Simulation summary

According to r²SCAN, HfBe [Cmcm] has a field gradient Vzz (Hf) of 7.81 ×10²¹ V/m², a field gradient's asymmetry (Hf) of 0.79, a quadrupole coupling size (Hf) of 636 MHz, a highest NQR line (Hf) of 127 MHz, a field gradient Vzz (Be) of 0.35 ×10²¹ V/m² and a field gradient's asymmetry (Be) of 0.10.
According to r²SCAN, KTlGe2O6 [C2/c] has a field gradient Vzz (K) of 1.97 ×10²¹ V/m², a field gradient's asymmetry (K) of 0.11, a quadrupole coupling size (K) of 2.87 MHz, a highest NQR line (K) of 1.44 MHz, a field gradient Vzz (Tl) of -8.06 ×10²¹ V/m² and a field gradient's asymmetry (Tl) of 0.96.
At the r2SCAN+rVV10 level, Sr3I5Br [P2/m] shows a field gradient Vzz (Br) of -9.24 ×10²¹ V/m², a field gradient's asymmetry (Br) of 0.17, a quadrupole coupling size (Br) of 69.0 MHz and a highest NQR line (Br) of 34.7 MHz.
At the r²SCAN level, Sn2O(CO3) [P212121] shows a field gradient Vzz (C) of 2.76 ×10²¹ V/m² and a field gradient's asymmetry (C) of 0.04.